Calculated properties

compound	space group	system	method	remark	result
ordered Mg$_{0.2}$Zn$_{0.8}$Se$_{0.2}$Te$_{0.8}$	R3m, No. 160	-	r2SCAN	-	direction-averaged hole mass m$_{h}$ (harmonic mean) 0.290 m_0
Cs$_{2}$Al$_{2}$P$_{2}$S	C2/m, No. 12	(001) in-plane biaxial strain of +1%	HSE06	without LO-TO splitting	ω$_{max}$(Γ) 429 cm-1
Cs$_{2}$AgPBr$_{6}$	Fm$\bar{3}$m, No. 225	-	HSEsol	-	calculated band-gap energy 1.16 eV
Ba$_{2}$OsBiO$_{6}$	R$\bar{3}$, No. 148	-0.75% uniaxial deformation along [1$\bar{1}$00]	r²SCAN+D3(BJ)	not the ground state; doubtful: the cells may differ in a second way, such as a distortion that only some of them made, so their differences needn't come from the stated change	E$_{strain}$ 0.177 meV atom⁻¹; uniaxial stress (+ tensile, − compressive) 0.713 GPa